When half-Heusler NbCoSb is calculated with DFT-PBE, the formation energy is -0.2 eV per atom.
When hexagonal Cu-Al compound Cu5Al [P-62m, #189] is calculated with DFT-r2SCAN, the formation energy is -0.1 eV per atom.
We ran DFT-PBE on monoclinic RbTaB2O6 [Cm, #8] and found that its formation energy is -2.6 eV per atom.
When monoclinic BaV(PO4)2 [C2/m, #12] is calculated with r²SCAN+rVV10, the formation energy is -2.8 eV per atom.
When tetragonal Rb2VBr4Cl2 [I4/mmm, #139] is calculated with r²SCAN+rVV10, the formation energy is -1.6 eV per atom.
We ran DFT-r2SCAN on tetragonal Cs2Ni(CN)3 [I-4, #82] and found that its formation energy is -0.3 eV per atom.
We ran DFT-PBE on monoclinic aluminium antimonate (AlSbO4) [P2/c, #13] and found that its formation energy is -2.0 eV per atom.
When tetragonal magnesium indium selenide (MgIn2Se4) [I-4, #82] is calculated with r²SCAN+rVV10, the formation energy is -0.9 eV per atom.
We ran r²SCANh on LaBiO2Cl2 [P4/nmm] and found that its formation energy is -2.4 eV per atom.
When cubic MnRhTe (manganese rhodium telluride) [F-43m, #216] is calculated with r²SCAN+rVV10, the formation energy is -0.4 eV per atom.
When monoclinic MgReH8 (magnesium rhenium hydride) [C2/m, #12] is calculated with DFT-PBEsol, the formation energy is -0.1 eV per atom.
We ran DFT-r2SCAN on Sc4Ir7As6 [Im-3m] and found that its formation energy is -0.8 eV per atom.